formula; space group; functional; remark; result
NaLi2Sb; Fm-3m; r2SCAN+rVV10; -; cell volume per atom 19.5 Å^3/atom
LiBaP; P-6m2; DFT (PBE); -; calculated electronic band gap 0.74 eV
Na4HgP2; R-3m; HSE06 hybrid DFT; -; calculated electronic band gap 1.60 eV
AgScSe2; R3m; r2SCAN meta-GGA; -; cell volume per atom 23.8 Å^3/atom
Lu2Tl; P6_3/mmc; r2SCAN meta-GGA; -; heat of formation -0.29 eV per atom
K2Tl4(CO3)3; Cm; r2SCAN meta-GGA; -; "crystal density 5.28 g/cm3; E_hull (compound itself excluded from the hull) 25 meV/atom; E_coh 4.68 eV per atom"
(HClO)(Cl2O); P2_1; HSE06 hybrid DFT; -; calculated smallest direct band-gap energy Eg,dir 3.52 eV
Tb2ThC2F2; R-3m; r2SCAN meta-GGA; 4f moments left out; magnetic moment per atom 0.00 μB/atom
ZrZnAl2; I4/mmm; r2SCAN meta-GGA; -; heat of formation -0.44 eV per atom
lithium auride (LiAu); Fd-3m; DFT (PBE); -; cell volume per atom 16.5 Å^3/atom
Rb2AgAuC4; I4/mmm; r2SCAN meta-GGA; -; cell volume per atom 26.5 Å^3/atom
As4O9F2; I4/m; r2SCAN+rVV10; -; cell volume per atom 13.3 Å^3/atom